crystal & space group & system & theory & result \\
\hline
Al2SbAs & P-4m2 & Br on Sb's site, an ordered alloy & HSE & shortest Br–Al separation, defect charge +2 2.75 Å; Δr(Br) from the lattice site, q = +2 0.05 Å; shortest Br–Al separation, defect charge 0 2.46 Å; Δr(Br) from the lattice site, q = 0 0.96 Å \\
Ga$_3$AlP$_4$ & P$\bar{4}$3m & Br incorporated on the P sublattice (Br$_{P}$), an ordered alloy & r²SCAN & shortest Br–Al separation, defect charge +2 2.59 Å; Δr(Br) from the lattice site, q = +2 0.03 Å; shortest Br–Al separation, defect charge +1 2.53 Å; Δr(Br) from the lattice site, q = +1 0.05 Å; shortest Br–Al separation, defect charge 0 2.46 Å; Δr(Br) from the lattice site, q = 0 0.06 Å \\